Simulation summary

| Compound | Symmetry | Case | Method | Remark | ΔE_sub [eV] |
|---|---|---|---|---|---|
| CoSn2 | I4/mcm | Sb substituting for Sn, 1 in 16 | LDA | doubtful: it includes the strain energy of another functional's geometry | 0.2 |
| O4VY | I41/amd | Cr_{V} defect, 1-in-8 replacement | PBEsol | - | 2.6 |
| Cu2Se3SnTeZn | Cm | Au_{Zn} defect, 1-in-4 replacement | PBEsol | - | 1.2 |
| Y2Ir4RhB4 | Fmmm | Pd substituting for Ir (site 1 of 2), 1 in 12 | HSE06 | - | 1.0 |
| Ti3AlC | R-3m | In substituting for Al, 1 in 7 | r2SCAN+SOC | doubtful: it includes the strain energy of another functional's geometry | 0.0 |
| Mg6ZnGa | Fmmm | Sn substituting for Mg (next to 2 Ga, 8 Mg and 2 Zn), 1 in 24 | PBEsol | doubtful: it relaxed to a cell whose proportions differ from the given one's by over 8% | -0.2 |
| MgPbSe2 | C2/m | S_{Se} defect (next to 3 Mg and 3 Pb), 1-in-16 replacement | HSE06 | doubtful: it includes the strain energy of another functional's geometry | -0.1 |
| δ-Pd2Al3 | P-3m1 | Ta substituting for Al (6-fold site), 1 in 27 | PBEsol | - | 2.5 |
| N4NbTaTi2 | I4/mmm | S_{N} defect (next to 1 Nb, 1 Ta and 4 Ti), 1-in-20 replacement | LDA | doubtful: it includes the strain energy of another functional's geometry | 2.8 |
| CaN4P2 | Cc | Mo_{P} defect (site 2 of 2), 1-in-8 replacement | N12 | doubtful: it includes the strain energy of another functional's geometry | 2.9 |
| ordered Ga0.4Al0.6N | I-4m2 | Pb_{Al} defect (site 1 of 2), 1-in-15 replacement | rVV10 | doubtful: it includes the strain energy of another functional's geometry | 6.3 |
| weberite (AlF7MgNa2) | - | O_{F} defect (next to 1 Al), 1-in-28 replacement | PBEsol | - | 4.2 |
| C14 TiZn2 | - | Ni_{Zn} defect (12-fold site), 1-in-24 replacement | PET-OMat-S (machine-learned potential) | - | -0.2 |
| orthorhombic LaO4Ta | - | Cd_{Ta} defect, 1-in-4 replacement | r2SCAN | - | 12.2 |
| PtSi2Zr2 | P4/mbm | Cu_{Pt} defect, 1-in-6 replacement | r2SCAN | - | 2.0 |
| ordered Cd0.4Zn0.6O | Imm2 | Ag_{Cd} defect, 1-in-6 replacement | PBEsol+D3 | doubtful: it includes the strain energy of another functional's geometry | 2.4 |